crystal; space group; method; V/N [A^3/atom]
La2CuAuZn4SnGe; Amm2, orthorhombic; HISS; 20.5